Q: What does HSE06 (partly with r2SCAN force constants) + T-matrix and Boltzmann transport give for Pd on a lattice site (Pd_C) in carbon (space group Fd-3m) (charge state +1, 1 unpaired electron, free-carrier scattering neglected, defect concentration 1 × 10²⁰ cm⁻³) (remark: the same calculation in r2SCAN missed its lab check on dopants that give free carriers; leaves out scattering by the defect's spin or reorientation; rough, as its spin state depends on the k-points)?
A: The lattice thermal conductivity at 300 K (with only the defect's mass change) is 582 W/(m K) and the lattice thermal conductivity at 300 K (with only the defect's force-constant change) is 546 W/(m K).

Task: estimate the r2SCAN + T-matrix and Boltzmann transport result for C at the O position (C_O) in rutile germanium dioxide (charge state 0, orientational average) (remark: this method missed its lab check; the change in the bonds probably reaches beyond the atoms calculated).
Answer: lattice thermal conductivity at 300 K (1e17 defects/cm³) 53.5 W/(m K), lattice thermal conductivity at 300 K (1e18 defects/cm³) 53.4 W/(m K), lattice thermal conductivity at 300 K (1e19 defects/cm³) 52.6 W/(m K), lattice thermal conductivity at 300 K (1e20 defects/cm³) 46.3 W/(m K) and lattice thermal conductivity at 300 K (1e21 defects/cm³) 27.4 W/(m K)

Task: estimate the PBEsol (partly with r2SCAN force constants) + T-matrix and Boltzmann transport result for Al at the Mg position (Al_Mg) in rock salt magnesium oxide (+1 charge state, excluding phonon scattering by free carriers) (remark: the same calculation in r2SCAN missed its lab check on dopants that give free carriers; the defect's scattering is probably a little low).
Answer: lattice thermal conductivity at 300 K (1e17 defects/cm³) 54.2 W/(m K), lattice thermal conductivity at 300 K (1e18 defects/cm³) 54.2 W/(m K), lattice thermal conductivity at 300 K (1e19 defects/cm³) 53.7 W/(m K), lattice thermal conductivity at 300 K (1e20 defects/cm³) 49.7 W/(m K) and lattice thermal conductivity at 300 K (1e21 defects/cm³) 34.7 W/(m K)

Q: What does r2SCAN + T-matrix and Boltzmann transport give for O at the N position (O_N) in wurtzite aluminum nitride (net charge +1 per defect, number density 1 x 10^20/cm^3, scattering by free charge carriers excluded) (remark: this method missed its lab check on dopants that give free carriers; the defect's scattering is probably a little low)?
A: The lattice thermal conductivity at 300 K (perpendicular to c) is 309 W/(m K) and the lattice thermal conductivity at 300 K (along c) is 278 W/(m K).